Task: estimate the PET-OMAD-S (machine-learned potential) result for ZrTiZn10 (C2/m).
Answer: V/N 15 Å3/atom

Task: estimate the PBEsol result for In2AlAs2Sb (P3m1).
Answer: compression modulus 54 GPa

Task: estimate the DD-r²SCANH result for BSe (boron monoselenide) (R3m) (on the lattice of BS).
Answer: calculated energy band gap 2.4 eV

Task: estimate the r2SCAN result for TaNb2W3 (P4/mmm).
Answer: ΔEf -0.1 eV/atom

Q: What does OFR2 give for Ta2VAlN2 (P4/nmm)?
A: The calculated energy band gap is 0.0 eV.

Q: What does PET-OMat-S+D3(BJ) (machine-learned potential) give for HgZn7S6Te2 (P3m1)?
A: The GH is 25.14 GPa, the Hill Young's modulus EH is 66.45 GPa, the elastic constant C11 is 94.83 GPa, the elastic constant C12 is 45.91 GPa, the elastic constant C13 is 39.49 GPa and the elastic constant C33 is 120.2 GPa.

Task: estimate the PBEsol result for SrPbF6 (strontium hexafluoroplumbate) (Fm-3m).
Answer: direction-averaged optical dielectric constant 2.026, long-wavelength refractive index n∞ averaged over polarisation directions 1.423, extraordinary minus ordinary refractive index 0.000 and lowest q = 0 optical phonon frequency ν_opt (minus sign if imaginary) -26.86 1/cm

Task: estimate the PBEsol result for BeZn2CdTe4 (P-42m).
Answer: Debye temperature from elastic constants 220.9 K

Task: estimate the HSE06 result for MgNiO2 (P4/mmm).
Answer: calculated energy band gap 3.1 eV

Task: estimate the PBEsol result for Zr3CuZn2 (P4/mmm).
Answer: ΔEf -0.2 eV/atom

Task: estimate the HSE06 result for InAlP2 (P-4m2).
Answer: calculated energy band gap 2.2 eV
In the lab, Al0.5In0.5P (alloy, F-43m) shows a smallest direct gap of 2.61 eV (film, 6e+17 carriers per cm³, p-type cladding layer in laser structure, photoreflectance).

Task: estimate the r2SCAN result for Ta2Nb2CN (P3m1) (+2% biaxial strain in the (0001) plane, other dimensions held).
Answer: N(E) within ~0.2 eV of EF 0.394 states/eV per atom, energy relative to the unstrained structure 19.28 meV per atom and mean in-plane stress σ∥ (positive = tensile) 10.71 GPa